Computed values

Crystal  Space group  System  Method  Remark  Result
Na₄W₁₁Si₁₈  I4/mmm, #139  -  r²SCAN+rVV10  the magnetic order is undecided  largest atomic moment 0.29 μB; magnetisation 0.03 T; size of the spin polarisation at Fermi level 9 %; lead of parallel spins over the best other order 0.0 meV per magnetic atom
Ti₈N₇  P4₃32, #212  -  r²SCAN  -  energy of formation -1.9 eV/atom
Ni₃CoO₄  Pm3̄m, #221  -  r²SCAN+U  -  computed band gap 3.0 eV
cubic tin(II) tungstate  -  -  r²SCAN+U+rVV10  -  shear modulus 23 GPa; Young's modulus 53 GPa
Mg₁₄Cd₆Zn₁₄TeSe₃₅  Cm, #8  -  HSEsol  -  computed band gap 1.7 eV
Hf₁₆Ta₄TlC₁₆Sb₈  C2/m, #12  -  r²SCAN+rVV10  -  shear modulus 43 GPa; Young's modulus 108 GPa
Cu₂₄Ge₇Te  Imm2, #44  -  r²SCAN  -  net moment 0.0 μB/atom
Hf₄C₃N  Pm3̄m, #221  -  r²SCAN  -  net moment 0.0 μB/atom
Mg3ZnSe4  P-43m  -  r²SCAN+rVV10  -  volume 25 Å³/atom
BaLa2O4  R-3m  (01-15) surface  r²SCAN+U  -  ionization energy 4.4 eV
In₂TiO₂  C2/m, #12  (100)-oriented surface  r²SCAN  on the O side of (100), next to O and Ti  barrier to splitting gaseous H2 in r2SCAN 1.43 eV; transition-state energy for splitting H2 in r2SCAN 1.43 eV; energy of H2's fragments side by side in r2SCAN 1.21 eV
MgNi8Zn11Ge4  P1  (111) surface  RPBE  on the MgZn3 side of (111), C next to Zn, O to Mg and Zn  energy of CO2's fragments side by side in RPBE 0.19 eV
Co3Ga4  I-4m2  (001) surface, slab: large  r²SCAN  -  adsorption energy of C by r2SCAN 2.61 eV; adsorption energy of O by r2SCAN -0.60 eV; adsorption energy of C less that of O by r2SCAN 3.21 eV
PbFCl-type lead fluoride iodide  -  -  vdW-DF3-opt2  -  net moment 0.0 μB/atom
GaBO3  C2/c  -  r²SCAN  -  bulk modulus 56 GPa
Y₁₂ScMg₄₅  R3̄m, #166  point defect Hᵢ  r²SCAN  -  binding energy of one added H atom 0.85 eV; volume that one added H atom takes up 1.0 Å³; change of the cell's net moment with one H atom added 0.00 μB
Cs₇GeAs₇S₁₅  P1, #1  -  an optimally tuned hybrid with spin-orbit coupling  -  computed band gap 3.5 eV
Pt₂Cd₅  Ibam, #72  -  r²SCAN  -  density 11.69 g/cm³; energy above competing phases 32 meV/atom; cohesive energy 2.68 eV/atom; states at Fermi level 0.36 per eV per atom
Mg₂NiIr₅B₂  P4/mbm, #127  -  r²SCAN  -  energy of formation -0.4 eV/atom
Y2OsIr3  R-3m  (10-11) surface  r²SCAN  -  work function 3.0 eV
In2Hf3O9  C2  carriers: electrons  HSE06 with spin-orbit coupling where it matters, at 300 K  -  density-of-states mass of the electrons in HSE06 0.45 mₑ
LiSi₂N₃  Pbcn, #60  -  r²SCAN  -  shear modulus 130 GPa; Young's modulus 313 GPa
Ni₁₁IrTe₈  Pm, #6  without spin polarization  r²SCAN  -  volume 18 Å³/atom
PdIn32Sn8S31  R3  -  HSEsol  -  net moment 0.0 μB/atom